Calculated properties

DFT (r2SCAN) predicts that Sr3B2S6 (#15) has an electronic permittivity of 4.19, an ionic permittivity of 4.82, a refractive index of 2.05, a birefringence of 0.186, a reflectance below the gap of 0.118 and an electronic polarisability of 31.7 Å³ per formula unit.
hybrid DFT (HSE06) predicts that ZnLi2SiO4 (#31) has an electronic permittivity of 2.77, a refractive index of 1.66, a birefringence of 0.061, a reflectance below the gap of 0.062 and an electronic polarisability of 7.13 Å³ per formula unit.
hybrid DFT (HSE06) gives GdSO5H (#14) an electronic permittivity of 3.00, a refractive index of 1.73, a birefringence of 0.020, a reflectance below the gap of 0.072 and an electronic polarisability of 8.37 Å³ per formula unit.
DFT (r2SCAN) predicts that ZnMg2N2 (#12) has an electronic permittivity of 5.31, an ionic permittivity of 5.85, a refractive index of 2.30, a birefringence of 0.370, a reflectance below the gap of 0.156 and an electronic polarisability of 9.33 Å³ per formula unit.
hybrid DFT (HSE06) gives Mo3Te2Se4 (#156) an electronic permittivity of 13.0, a refractive index of 3.61, a birefringence of 1.609, a reflectance below the gap of 0.321 and an electronic polarisability of 39.4 Å³ per formula unit.
r²SCAN+U and HSE06 gives K2Ni(H2P2O7)2·2H2O (#2) an electronic permittivity of 2.28, an ionic permittivity of 3.13, a refractive index of 1.51, a birefringence of 0.037, a reflectance below the gap of 0.041 and an electronic polarisability of 25.2 Å³ per formula unit.
hybrid DFT (HSE06) gives CrCa2AsO6 (#11) an electronic permittivity of 4.21, a refractive index of 2.05, a birefringence of 0.056, a reflectance below the gap of 0.119 and an electronic polarisability of 13.1 Å³ per formula unit.
r²SCAN and r²SCAN+rVV10 predicts that AuCsSe3 (#15) has an electronic permittivity of 6.65, an ionic permittivity of 2.58, a refractive index of 2.58, a birefringence of 0.433, a reflectance below the gap of 0.195 and an electronic polarisability of 24.2 Å³ per formula unit.
hybrid DFT (HSE06) gives NbAlO4 (#13) an electronic permittivity of 4.39, a refractive index of 2.09, a birefringence of 0.166, a reflectance below the gap of 0.125 and an electronic polarisability of 7.62 Å³ per formula unit.
r²SCAN and r²SCAN+rVV10 predicts that W7MoSe16 (P-6m2) has an electronic permittivity of 11.9, an ionic permittivity of 0.16, a refractive index of 3.44, a birefringence of 1.298, a reflectance below the gap of 0.302 and an electronic polarisability of 92.8 Å³ per formula unit.
DFT (r2SCAN) gives ZnCd2S3 (#44) an electronic permittivity of 5.51, an ionic permittivity of 3.54, a refractive index of 2.35, a birefringence of 0.015, a reflectance below the gap of 0.162 and an electronic polarisability of 20.0 Å³ per formula unit.
r²SCAN and r²SCAN+rVV10 gives GaBiS3 (#40) an electronic permittivity of 6.84, an ionic permittivity of 8.87, a refractive index of 2.62, a birefringence of 0.457, a reflectance below the gap of 0.200 and an electronic polarisability of 20.1 Å³ per formula unit.
r²SCAN and r²SCAN+rVV10 gives Sn2K2S5 (#15) an electronic permittivity of 5.12, an ionic permittivity of 5.16, a refractive index of 2.26, a birefringence of 0.240, a reflectance below the gap of 0.150 and an electronic polarisability of 32.4 Å³ per formula unit.
DFT (r2SCAN) gives alpha-CsSO2F an electronic permittivity of 2.30, an ionic permittivity of 3.24, a refractive index of 1.52, a birefringence of 0.056, a reflectance below the gap of 0.042 and an electronic polarisability of 7.60 Å³ per formula unit.
r²SCAN+rVV10 and PBEsol+U gives MnCsSb (#129) an electronic permittivity of 8.61, an ionic permittivity of 2.95, a refractive index of 2.93, a birefringence of 0.557, a reflectance below the gap of 0.242 and an electronic polarisability of 17.0 Å³ per formula unit.
r²SCAN+U and HSE06 predicts that PdNiF6 (#148) has an electronic permittivity of 3.38, an ionic permittivity of 1.72, a refractive index of 1.84, a birefringence of 0.055, a reflectance below the gap of 0.087 and an electronic polarisability of 9.91 Å³ per formula unit.
hybrid DFT (HSE06) predicts that SeS2 (#5) has an electronic permittivity of 5.88, a refractive index of 2.43, a birefringence of 0.850, a reflectance below the gap of 0.173 and an electronic polarisability of 11.3 Å³ per formula unit.
hybrid DFT (HSE06) gives RbZn4B3O9 (#13) an electronic permittivity of 2.67, a refractive index of 1.63, a birefringence of 0.077, a reflectance below the gap of 0.058 and an electronic polarisability of 18.6 Å³ per formula unit.
hybrid DFT (HSE06) predicts that ZnO2 (#205) has an electronic permittivity of 3.48, a refractive index of 1.86, a birefringence of 0.000, a reflectance below the gap of 0.091 and an electronic polarisability of 3.12 Å³ per formula unit.
DFT (r2SCAN) gives Mo3Bi2O12 (#15) an electronic permittivity of 4.99, an ionic permittivity of 23.2, a refractive index of 2.23, a birefringence of 0.139, a reflectance below the gap of 0.146 and an electronic polarisability of 33.4 Å³ per formula unit.
r²SCAN+U and HSE06 predicts that MoO5P (#62) has an electronic permittivity of 3.52, an ionic permittivity of 4.63, a refractive index of 1.88, a birefringence of 0.127, a reflectance below the gap of 0.093 and an electronic polarisability of 9.77 Å³ per formula unit.
r²SCAN and r²SCAN+rVV10 gives HoCsS2 (#166) an electronic permittivity of 4.67, an ionic permittivity of 6.89, a refractive index of 2.16, a birefringence of 0.130, a reflectance below the gap of 0.135 and an electronic polarisability of 14.8 Å³ per formula unit.
DFT (r2SCAN) predicts that spinel Ga2MgO4 has an electronic permittivity of 3.43, an ionic permittivity of 6.17, a refractive index of 1.85, a birefringence of 0.000, a reflectance below the gap of 0.089 and an electronic polarisability of 7.75 Å³ per formula unit. In experiments on it, the refractive index is 2 (spinel, single crystal, at 300 nm, ellipsometry).
hybrid DFT (HSE06) gives Ca4ZrTi3Si4O20 (P-1) an electronic permittivity of 3.65, a refractive index of 1.91, a birefringence of 0.150, a reflectance below the gap of 0.098 and an electronic polarisability of 42.3 Å³ per formula unit.
hybrid DFT (HSE06) gives orthorhombic Ag2SO4 (Fddd) an electronic permittivity of 3.11, a refractive index of 1.76, a birefringence of 0.021, a reflectance below the gap of 0.077 and an electronic polarisability of 9.45 Å³ per formula unit. Experiment gives it a refractive index of 1.758.
DFT (r2SCAN) predicts that ZnLiKO2 (#12) has an electronic permittivity of 3.19, an ionic permittivity of 6.29, a refractive index of 1.79, a birefringence of 0.072, a reflectance below the gap of 0.080 and an electronic polarisability of 6.41 Å³ per formula unit.
hybrid DFT (HSE06) gives MoO3 (#191) an electronic permittivity of 8.07, a refractive index of 2.84, a birefringence of 0.183, a reflectance below the gap of 0.230 and an electronic polarisability of 9.97 Å³ per formula unit. Experiment gives MoO3 (Pnma) an electronic permittivity of 5.31 and a refractive index of 2.3.
hybrid DFT (HSE06) predicts that InAuMg2S4 (#121) has an electronic permittivity of 5.20, a refractive index of 2.28, a birefringence of 0.083, a reflectance below the gap of 0.152 and an electronic polarisability of 26.0 Å³ per formula unit.
r²SCAN+U and HSE06 gives CoLa2Ba2Te2O12 (#148) an electronic permittivity of 3.95, an ionic permittivity of 12.9, a refractive index of 1.99, a birefringence of 0.077, a reflectance below the gap of 0.109 and an electronic polarisability of 31.0 Å³ per formula unit.
r²SCAN and r²SCAN+rVV10 gives InTeI (#14) an electronic permittivity of 6.27, an ionic permittivity of 4.09, a refractive index of 2.50, a birefringence of 0.414, a reflectance below the gap of 0.184 and an electronic polarisability of 17.8 Å³ per formula unit.
hybrid DFT (HSE06) predicts that V2Ca3O8 (#166) has an electronic permittivity of 3.55, a refractive index of 1.88, a birefringence of 0.018, a reflectance below the gap of 0.094 and an electronic polarisability of 18.2 Å³ per formula unit. As measured, V2Ca3O8 (R3c) has a refractive index of 1.89 (single crystal).
hybrid DFT (HSE06) gives Li3N2H16B3 (#4) an electronic permittivity of 2.39, a refractive index of 1.55, a birefringence of 0.020, a reflectance below the gap of 0.046 and an electronic polarisability of 14.9 Å³ per formula unit.